Simulation summary

Compound & Space group & Theory & Result \\
\hline
RhTe6Cl3 & R-3c & evGW0 from r2SCAN & smallest direct gap from eigenvalue self-consistent GW0 2.16 eV \\
Cu3In3Se4Br4 & P-4 & DFT-HSE06 & theoretical min. direct gap 1.45 eV \\